Computed values

| compound | space group | case | theory | remark | result | observed |
|---|---|---|---|---|---|---|
| Al2 C1 Te1 | I-42d | - | HSE06 | doubtful: it includes the strain energy of another functional's geometry | energy of formation -0.27 eV/atom | - |
| Al1 Ga1 In1 N3 | P6_3mc | - | PET-MAD-S 1.6 (machine-learned potential) | - | energy of formation -0.72 eV/atom | - |
| ordered Pd2Si0.5Ge0.5 | Imma | - | HSE06 | - | density of states within about 0.4 eV of the Fermi level 0.138 states/eV per atom; energy of mixing from Pd2Si and Pd2Ge in the P4/nmm structure 5.277 meV/atom | - |
| Ir5 Ta3 | Amm2 | - | PET-MAD-S 1.6 (machine-learned potential) | without LO-TO splitting | top optical phonon 208 cm-1 | - |
| Au1 Ba2 N1 | R3m | - | PBEsol | - | elastic Debye temperature 166.2 K | - |
| TiTaIr2 | Pm | - | SevenNet-l3i5 (machine-learned potential) | doubtful | lowest optical phonon at the zone centre (negative if imaginary) 57.91 cm⁻¹ | - |
| Lu4 O4 S3 | Amm2 | - | r2SCAN | - | energy of formation -3.12 eV/atom | - |
| ordered HgSe0.75Te0.25 | R3m | - | PET-OMat-S (machine-learned potential) | - | volume 32.3 Å³/atom | - |
| SnTaNbO6 | Cm | -1% biaxial strain in the (001) plane | SevenNet-l3i5 (machine-learned potential) | - | lowest optical phonon at the zone centre (negative if imaginary) -63.76 cm⁻¹ | - |
| ordered Mg0.2Zn0.8O | I4/mmm | -0.75% biaxial strain parallel to (100) | GW (G0W0@r2SCAN) | - | computed band gap 3.30 eV | Mg0.2Zn0.8O (alloy, wurtzite, P63mc): optical gap = 3.75 eV (film, 300 K, nominal composition, Mg fraction 0.1725 by EDX, Tauc plot of absorption) |
| Cl6 Cs1 Pb1 Tl1 | P312 | - | PBEsol+D3(BJ) | doubtful: it includes the strain energy of another functional's geometry | energy of formation -1.26 eV/atom | - |
| Be1 Cd1 Ge2 P4 | I-4 | - | PBEsol | without LO-TO splitting | top optical phonon 535 cm-1 | - |
| As1 Ga4 N1 P2 | Cm | - | TPSSh | - | computed band gap 0.26 eV | - |
| half-Heusler TiRhSb | F-43m | - | LDA | - | volume 18.2 Å³/atom | - |
| Al2 C2 Mo1 Nb3 | P3m1 | - | r2SCAN | - | volume 14.2 Å³/atom | - |
| Cd4 Mg1 Se1 Te4 | R3m | - | r2SCAN50 | - | computed band gap 3.65 eV | - |